Simulation summary

Formula	System	Method	Effective coordination number of Ba	Mean bond length at Ba sites [Å]	Effective coordination number of Hf	Mean bond length at Hf sites [Å]	Effective coordination number of W	Mean bond length at W sites [Å]
cation-codoped polar orthorhombic HfO2 containing Ba (3.12% of cation sites) and W (3.12% of cation sites)	stress-free, one quasi-random Hf30BaWO64 cell	r2SCAN+rVV10	6.9	2.481	6.6	2.130	6.2	1.973